Calculated properties

TbRuGa3 (Pm-3m), Ag on the Ru site (Ag_Ru), 1 in 6 by SevenNet-l3i5 (machine-learned potential) → substitution energy 0.5 eV
hexagonal KLiSO4, N on the O site (N_O) (2-fold site), 1 in 24 by vdW-DF-cx (remark: doubtful: it includes the strain energy of another functional's geometry) → substitution energy 4.7 eV
NiAs-type PtSn (P63/mmc), W on the Pt site (W_Pt), 1 in 16 by r2SCAN-L (remark: doubtful: it includes the strain energy of another functional's geometry) → substitution energy 3.1 eV
Si8C7Ge (Pmm2), B on the C site (B_C) (site 2 of 5), 1 in 14 by HSE06 → substitution energy 0.2 eV
Hf2SnS3Se3 (P3m1), Al on the Sn site (Al_Sn), 1 in 4 by LDA (remark: doubtful: it includes the strain energy of another functional's geometry) → substitution energy -0.9 eV
Zn3V2O8 (Cmce), Fe on the vanadium site (Fe_V), 1 in 4 by mBEEF (remark: doubtful: it includes the strain energy of another functional's geometry) → substitution energy 5.8 eV
B1 PbSe, Mo on the Pb site (Mo_Pb), 1 in 16 by rev-vdW-DF2 (remark: doubtful) → substitution energy 2.7 eV
CaP (P-62m), Sn substituting for P (site 1 of 2), 1 in 18 by PBEsol (remark: doubtful) → substitution energy 2.0 eV
Ir3ZnGa2 (P4/mmm), Mg substituting for Zn, 1 in 4 by PBEsol → substitution energy -0.5 eV
WAs2 (C2/m), Ru on the W site (Ru_W), 1 in 12 by AM05 (remark: doubtful: it includes the strain energy of another functional's geometry) → substitution energy -0.1 eV
Nb4Mo3Ru7 (P2/m), W substituting for Mo (8-fold site), 1 in 6 by PET-OMAD-S (machine-learned potential) → substitution energy -0.1 eV
Ba2LaTaO6 (R-3), Fe substituting for Ta, 1 in 4 by r2SCAN (remark: doubtful) → substitution energy 7.4 eV
A15 Mo3Si, Zn on the Mo site (Zn_Mo), 1 in 24 by PBEsol → substitution energy 1.8 eV
La5Co2Sn (Fmmm), Ru on the Co site (Ru_Co), 1 in 8 by r2SCAN (remark: doubtful: it includes the strain energy of another functional's geometry) → substitution energy -0.9 eV
Cr2AgS4 (I41/amd), Hg on the Ag site (Hg_Ag), 1 in 4 by LDA (remark: doubtful: it includes the strain energy of another functional's geometry) → substitution energy -0.1 eV
chalcopyrite CuAlS2, Bi on the Cu site (Bi_Cu), 1 in 8 by PBEsol → substitution energy 3.0 eV